Calculated properties

| Compound | Space group | System | Theory | Remark | E_surf [J/m2] |
|---|---|---|---|---|---|
| PtTe4 | No. 10 | (110) slab | r²SCAN+rVV10 | - | 0.38 |
| IrAsSe | No. 148 | (0001) slab | r²SCAN+rVV10 | may be polar | 1.86 |
| Lu2Bi2Hf3O12 | P-1 | (111) surface | r²SCAN | - | 0.77 |
| VRu2Ir | No. 63 | (110) slab | r²SCAN | - | 2.64 |
| Ta3WNi2N | I41/amd | (001) surface, no spin | r²SCAN | - | 3.20 |
| Sc7Ti22TaW3N33 | P1 | (100) surface | r²SCAN | - | 1.72 |
| RuSO4 | No. 63 | (201) slab | r²SCAN | - | 0.47 |
| Rb2Na | No. 194 | (10-11) slab | r²SCAN+rVV10 | - | 0.09 |
| HfTi2Si6 | No. 63 | (021) slab | r²SCAN | - | 1.67 |
| ScAlO3 perovskite | - | (120) slab | r²SCAN | - | 1.86 |
| Mn9Cu2Al5 | No. 166 | (01-12) slab | r²SCAN | - | 1.54 |
| Ta2MnAl3 | No. 166 | (10-14) slab | r²SCAN | - | 2.26 |
| LiNO3 | No. 212 | (211) slab | r²SCAN+rVV10 | - | 0.25 |
| Mg13Al2O16 | No. 166 | (21-34) slab | r²SCAN | - | 1.81 |
| Hf4SiN2 | Cmcm | (131) surface | r²SCAN | - | 1.87 |
| wurtzite BeTe | No. 186 | (21-30) slab | r²SCAN+rVV10 | - | 0.55 |
| Mg2HfO4 | No. 91 | (112) slab | r²SCAN+rVV10 | - | 1.83 |
| ZrSiO4 | No. 141 | (310) slab | r²SCAN | - | 1.30 |
| BaRh2Bi2 | P21/m | (010) surface | r²SCAN+rVV10 | - | 0.88 |
| CaNb2O4 | No. 63 | (131) slab | r²SCAN | - | 1.23 |
| ZrPt5Al | P4/mmm | (113) surface | GGA-PBEsol | - | 2.16 |
| BaLaCuS3 | No. 62 | (301) slab | r²SCAN | - | 0.59 |
| BePtBr6 | No. 2 | (010) slab | r²SCAN | - | 0.05 |
| YPa3N4 | No. 129 | (001) slab | r²SCAN | - | 1.27 |